Calculated properties

crystal, case, method, remark, result
amorphous SiO2 with 4.1 Si-CH3 per nm², "Hf atom (in HfI3; bonded to 3 I, and to O of the surface) of reacted HfI4 (split into HfI3 (on O) and I (on Si)), coverage 0.69 per nm²", PBEsol ΔSCF on r2SCAN+rVV10 geometries, "not checked against measurements; one small patch, and a learned potential made the glass; other products may be lower; less sure for a transition metal in a compound", Hf 4f7/2 CLS relative to Hf coordinated to 4 I in an isolated HfI4 molecule -1.20 eV
clean monoclinic HfO2(-111) surface, "surface Hf atom (bonded to 6 O, and to Cl of the adsorbate; 0.9 Å below the adsorbate-free surface's top heavy atom) beside the adsorbed product of the step SiMe3Cl → SiMe3* + Cl*, θ = 0.76 nm⁻²", PBEsol ΔSCF on r2SCAN+rVV10 geometries, "its lab check passed, but had no case like this; the product may have lower forms; less sure for a transition metal in a compound", ΔE_B(Hf 4f7/2) relative to the substrate line 0.15 eV
"zinc-blende ZnS(110), with one H2S for each top Zn, a third of them split into SH and H", "Hf atom (in C6H18HfN3; bonded to 3 N, and to 2 S of the surface) of the adsorbed product of the step S-H* + Hf(NMe2)4 → S-Hf(NMe2)3* + HNMe2, θ = 0.82 nm⁻²", HSE06 ΔSCF on r2SCAN+rVV10 geometries, "not checked against measurements; the surface is metastable, as it has a lower form; the product may have lower forms; less sure for a transition metal in a compound", Hf 4f7/2 binding energy shift relative to Hf bonded to 4 N in gas-phase Hf(NMe2)4 -0.17 eV
gaseous tetraisopropoxohafnium (Hf(OiPr)4), "Hf atom (bonded to 4 O), isolated molecular species", HSE06 ΔSCF on r2SCAN+rVV10 geometries, "its lab check passed, but lacked some of these elements; less sure for a transition metal in a compound", Hf 4f7/2 CLS relative to Hf coordinated to 4 Cl in an isolated HfCl4 molecule -3.04 eV
"Si(100)-(2×1) with every dimer capped by one NH2 and one H, the NH2 groups aligned on one side of the row", "Hf atom (in C9H24HfN3; bonded to 3 N, and to 2 N of the surface) of the adsorbed product of the step N-H* + Hf(NEtMe)4 → N-Hf(NEtMe)3* + HNEtMe, θ = 0.85 nm⁻²", HSE06 ΔSCF on r2SCAN+rVV10 geometries, "not checked against measurements; the product may have lower forms; less sure, as electrons probably drifted into a level that the hole pulls down; less sure for a transition metal in a compound", Hf 4f7/2 binding energy shift relative to Hf bonded to 4 N in gas-phase Hf(NEtMe)4 -0.86 eV
bare Al(111), "Hf atom (in C6H18HfN3; bonded to 3 N, and to 3 Al of the surface) of the adsorbed product of the step Hf(NMe2)4 → Hf(NMe2)3* + NMe2*, coverage 0.91 per nm²", RPBE ΔSCF on r2SCAN+rVV10 geometries, not checked against measurements; the product may have lower forms; less sure for a transition metal in a compound, "core-level Hf 4f7/2 binding-energy shift (relative to Hf bonded to 4 N in gaseous Hf(NMe2)4, after adding the adsorbate-free surface's work function) -0.79 eV"
"GaN(10-10) with coadsorbed NH2 and H, one on each first-layer Ga and N atom, respectively", "Hf atom (in Cl3Hf; bonded to 3 Cl, and to 2 N of the surface) of the adsorbed product of the step N-H* + HfCl4 → N-HfCl3* + HCl, θ = 1.01 nm⁻²", HSE06 ΔSCF on r2SCAN+rVV10 geometries, not checked against measurements; the product may have lower forms; less sure for a transition metal in a compound, Hf 4f7/2 CLS relative to Hf coordinated to 4 Cl in an isolated HfCl4 molecule -3.73 eV
Si0.5Ge0.5(100)-2×1 with 1 ML of H (one on every dimer atom), "Hf atom (bonded to H and 4 Br) of intact adsorbed HfBr4, θ = 0.82 nm⁻²", PBEsol ΔSCF on r2SCAN+rVV10 geometries, "not checked against measurements; one random arrangement of the alloy; less sure, as electrons probably drifted into a level that the hole pulls down; less sure for a transition metal in a compound", Hf 4f7/2 CLS relative to Hf coordinated to 4 Br in an isolated HfBr4 molecule -1.80 eV
gaseous hafnium tetrabromide (HfBr4), "Hf atom (bonded to 4 Br), isolated molecule", RPBE ΔSCF on r2SCAN+rVV10 geometries, "its lab check passed, but lacked some of these elements; less sure for a transition metal in a compound", Hf 4f7/2 CLS relative to Hf coordinated to 4 Cl in an isolated HfCl4 molecule -0.44 eV
"AlN(10-10) with coadsorbed OH and H, one on each first-layer Al and N atom, respectively", "Hf atom (in Cl3Hf; bonded to 3 Cl, and to 2 O of the surface) of the adsorbed product of the step O-H* + HfCl4 → O-HfCl3* + HCl, θ = 1.08 nm⁻²", HSE06 ΔSCF on r2SCAN+rVV10 geometries, "not checked against measurements; the surface is metastable, as it has a lower form; the product may have lower forms; less sure for a transition metal in a compound", Hf 4f7/2 CLS relative to Hf coordinated to 4 Cl in an isolated HfCl4 molecule -2.56 eV
hydroxylated hexagonal La2O3(0001) (10.0 OH/nm²), "Hf atom (in C6H18HfN3; bonded to 3 N, and to 3 O of the surface) of the adsorbed product of the step O-H* + Hf(NMe2)4 → O-Hf(NMe2)3* + HNMe2, θ = 0.83 nm⁻²", PBEsol ΔSCF on r2SCAN+rVV10 geometries, "not checked against measurements; one of several forms of this termination; the surface is metastable, as it has a lower form; the product may have lower forms; a little less sure, as it converged slowly; less sure for a transition metal in a compound", Hf 4f7/2 binding energy shift relative to Hf bonded to 4 N in gas-phase Hf(NMe2)4 -1.56 eV
clean TiN(100) slab, "Hf atom (bonded to 4 Cl, and to N of the surface) of intact adsorbed HfCl4, θ = 0.86 nm⁻²", RPBE ΔSCF on r2SCAN+rVV10 geometries, not checked against measurements; less sure for a transition metal in a compound, "Hf 4f7/2 CLS relative to Hf coordinated to 4 Cl in an isolated HfCl4 molecule, with the pre-adsorption surface work function added -5.46 eV"
bare Rh(111), "Hf atom (bonded to 3 N and 5 C) of intact adsorbed HfCp(NMe2)3, coverage 1.01 per nm²", RPBE ΔSCF on r2SCAN+rVV10 geometries, not checked against measurements; less sure for a transition metal in a compound, "core-level Hf 4f7/2 binding-energy shift (relative to Hf bonded to 3 N and 5 C in gaseous HfCp(NMe2)3, after adding the adsorbate-free surface's work function) 0.49 eV"
β-Si3N4(0001) surface with 6.0 OH and 6.0 NH groups per nm², "Hf atom (in C6H18HfN3; bonded to 3 N, and to O of the surface) of the adsorbed product of the step O-H* + Hf(NMe2)4 → O-Hf(NMe2)3* + HNMe2, θ = 0.67 nm⁻²", r2SCAN ΔSCF on r2SCAN+rVV10 geometries, "not checked against measurements; the surface is metastable, as it has a lower form; the product may have lower forms; less sure for a transition metal in a compound", Hf 4f7/2 binding energy shift relative to Hf bonded to 4 N in gas-phase Hf(NMe2)4 0.61 eV; initial-state part of the Hf 4f7/2 shift (relative to Hf bonded to 4 N in gaseous Hf(NMe2)4) 1.24 eV; final-state (screening) part of the Hf 4f7/2 shift (relative to Hf bonded to 4 N in gaseous Hf(NMe2)4) -0.63 eV
hydroxylated (001) surface of anatase TiO2 with 4.7 terminal OH groups per nm², "Hf atom (in Cl3Hf; bonded to 3 Cl, and to 2 O of the surface) of the adsorbed product of the step O-H* + HfCl4 → O-HfCl3* + HCl, θ = 0.78 nm⁻²", PBEsol ΔSCF on r2SCAN+rVV10 geometries, not checked against measurements; the real surface's full reconstruction is left out; the product may have lower forms; less sure for a transition metal in a compound, Hf 4f7/2 CLS relative to Hf coordinated to 4 Cl in an isolated HfCl4 molecule -1.95 eV
Mo(110) with half a monolayer of O adsorbed at three-fold hollows in a (2×1) pattern, "Hf atom (in C9H17HfN2; bonded to 2 N and 5 C, and to 2 O of the surface) of reacted HfCp(NMe2)3 (split into C9H17HfN2 (on Mo and O) and C2H6N (on Mo)), θ = 0.89 nm⁻²", r2SCAN ΔSCF on r2SCAN+rVV10 geometries, not checked against measurements; other products may be lower; less sure for a transition metal in a compound, "core-level Hf 4f7/2 binding-energy shift (relative to Hf bonded to 3 N and 5 C in gaseous HfCp(NMe2)3, after adding the adsorbate-free surface's work function) 0.66 eV; initial-state part of the Hf 4f7/2 shift (relative to Hf bonded to 3 N and 5 C in gaseous HfCp(NMe2)3, after adding the adsorbate-free surface's work function) 2.51 eV; final-state (screening) part of the Hf 4f7/2 shift (relative to Hf bonded to 3 N and 5 C in gaseous HfCp(NMe2)3, after adding the adsorbate-free surface's work function) -1.85 eV"